We ran HSE06 hybrid DFT on tetragonal U4BaO10 (I4/mmm, no. 139) and found that its sizes of the largest moments within atomic spheres (U) is 1.69 μB. We ran r2SCAN+rVV10 shifted to the HSE06 gap on triclinic zirconium diiodide (ZrI2) (P-1, no. 2) and found that its refractive index at 589 nm (at 45° from b) is 2.64, its refractive index at 589 nm (at 14° from c) is 2.86 and its refractive index at 589 nm (at 31° from a) is 3.37. We ran r2SCAN meta-GGA on triclinic Bi6ZnO20As4 (P1, no. 1) and found that its bulk over shear modulus is 1.82, its longitudinal sound speed is 3.72 km/s, its transverse sound speed is 2.09 km/s, its mean sound speed is 2.33 km/s, its Debye temperature is 286 K and its minimum lattice thermal conductivity is 0.75 W/(m K). We ran r2SCAN+rVV10 on orthorhombic Fe4Ba5S11 (Pmn2_1, no. 31) and found that its electron density of states mass is 7.1 m_e, its effective density of conduction states at 300 K is 4.7e+20 per cm³, its distance to the next conduction band of its spin is 0.00 eV, its hole mass is 2.0 m_e, its hole density of states mass is 2.1 m_e and its effective density of valence states at 300 K is 7.5e+19 per cm³.